First-principles data

Hf2CrMn in Fm-3m | SevenNet-l3i5 (machine-learned potential) | volume per atom 16.6 Å^3/atom